First-principles data

BiSbSe3 (space group R3m), 2D form, 2 ML
functional: PBE+D3(BJ)
remark: doubtful
EA: 5.05 eV

CaLaCu4Ge4 (space group C2/m), neutral La interstitial, 30-atom cell
functional: r2SCAN meta-GGA
mean density of states in a window of roughly ±0.4 eV centred on E_F: 0.265 states/eV per atom